* monoclinic glycine silver nitrate (C₂H₅AgN₂O₅) (P2₁/c): r²SCAN+rVV10 mean net atomic charge of Ag from Bader analysis 0.69 e, mean net atomic charge of C from Bader analysis 1.01 e, mean net atomic charge of O from Bader analysis -0.84 e, mean net atomic charge of N from Bader analysis -0.13 e, mean net atomic charge of H from Bader analysis 0.35 e
* triclinic NaMgMn₂O₄ (P1̄): r²SCAN+U mean net atomic charge of Na from Bader analysis 0.85 e, mean net atomic charge of Mg from Bader analysis 1.75 e, mean net atomic charge of Mn from Bader analysis 1.62 e, mean net atomic charge of O from Bader analysis -1.46 e
* monoclinic Sr₅YS₆ (C2/m): r²SCAN+rVV10 mean net atomic charge of Sr from Bader analysis 1.47 e, mean net atomic charge of Y from Bader analysis 1.95 e, mean net atomic charge of S from Bader analysis -1.55 e
* cubic Ba₄SiP₄ (P4̄3n): r²SCAN+rVV10 mean net atomic charge of Ba from Bader analysis 1.34 e, mean net atomic charge of Si from Bader analysis 1.67 e, mean net atomic charge of P from Bader analysis -1.76 e
* monoclinic dicesium uranyl tetrabromide (Cs₂UO₂Br₄) (P2₁/c): r²SCAN+rVV10 mean net atomic charge of Cs from Bader analysis 0.87 e, mean net atomic charge of U from Bader analysis 2.76 e, mean net atomic charge of O from Bader analysis -0.94 e, mean net atomic charge of Br from Bader analysis -0.65 e
* Sc2AuIn (Fm-3m): r2SCAN meta-GGA mean net atomic charge of Sc from Bader analysis 1.54 e, mean net atomic charge of Au from Bader analysis -1.86 e, mean net atomic charge of In from Bader analysis -1.22 e
* Ca3CeNp2N6 (C2/m): r2SCAN meta-GGA mean net atomic charge of Ca from Bader analysis 1.46 e, mean net atomic charge of Ce from Bader analysis 1.95 e, mean net atomic charge of Np from Bader analysis 2.08 e, mean net atomic charge of N from Bader analysis -1.75 e
* tetragonal La₂RuPd (P4/mmm): r2SCAN meta-GGA mean net atomic charge of La from Bader analysis 1.29 e, mean net atomic charge of Ru from Bader analysis -1.39 e, mean net atomic charge of Pd from Bader analysis -1.19 e
* Ag5Al3 (Pmm2): r2SCAN meta-GGA mean net atomic charge of Ag from Bader analysis -0.52 e, mean net atomic charge of Al from Bader analysis 0.87 e
* tetragonal CaCoIn₅ (P4/mmm): r2SCAN meta-GGA mean net atomic charge of Ca from Bader analysis 1.27 e, mean net atomic charge of Co from Bader analysis -0.44 e, mean net atomic charge of In from Bader analysis -0.17 e
* trigonal Zr₈Sn₂C₃N₃ (P3̄m1): r2SCAN meta-GGA mean net atomic charge of Zr from Bader analysis 1.76 e, mean net atomic charge of Sn from Bader analysis -0.99 e, mean net atomic charge of C from Bader analysis -2.07 e, mean net atomic charge of N from Bader analysis -1.97 e
* orthorhombic LaCu₁₀In (Pmmm): r2SCAN meta-GGA mean net atomic charge of La from Bader analysis 1.50 e, mean net atomic charge of Cu from Bader analysis -0.20 e, mean net atomic charge of In from Bader analysis 0.50 e
* orthorhombic Tm₃Ru (Pnma): r2SCAN meta-GGA mean net atomic charge of Tm from Bader analysis 0.93 e, mean net atomic charge of Ru from Bader analysis -2.80 e
* triclinic VPd₅Pt₅ (P1): r2SCAN meta-GGA mean net atomic charge of V from Bader analysis 1.38 e, mean net atomic charge of Pd from Bader analysis -0.05 e, mean net atomic charge of Pt from Bader analysis -0.22 e
* ScAlV2O6 (P1): r²SCAN+U mean net atomic charge of Sc from Bader analysis 2.08 e, mean net atomic charge of Al from Bader analysis 2.59 e, mean net atomic charge of V from Bader analysis 1.94 e, mean net atomic charge of O from Bader analysis -1.42 e
* tetragonal Sr₂Ag₃In₄Ge (P4̄m2): r2SCAN meta-GGA mean net atomic charge of Sr from Bader analysis 1.41 e, mean net atomic charge of Ag from Bader analysis -0.69 e, mean net atomic charge of In from Bader analysis -0.04 e, mean net atomic charge of Ge from Bader analysis -0.61 e